First-principles data

Crystal  Case  Functional  Remark  Binding energy before reaction (negative if bound) [eV]
unpassivated, adsorbate-free Si(001) surface, 2×1  reaction SiH3Cl(g) → SiH2Cl* + H* (dissociative adsorption) at neighbouring atoms of two dimers in one row (bare Si and bare Si), slab model with a 2.36 nm² lateral cell  r2SCAN+rVV10  not checked against measurements  -0.48